Compound & Case & Functional & Si-O distance at the transition state (a bond that the reaction forms) [Å] & Si-H distance at the transition state (a bond that the reaction forms) [Å] & O-H distance at the transition state (a bond that the reaction breaks) [Å] & Si-Si distance at the transition state (a bond that the reaction breaks) [Å] & Lower bound on the transition state's imaginary frequency [cm-1] \\
\hline
Si(110) surface with each topmost Si atom bonded to one H atom & etch step (*Si)(*SiH)2Si(CH3) + H2O(g) → (*Si)(*SiH)Si(CH3)(OH) + *SiH2 (H2O breaking the Si-Si chain bond), in-plane cell area of 1.25 nm² & r2SCAN+rVV10 & 1.89 & 1.67 & 1.43 & 2.72 & 888 \\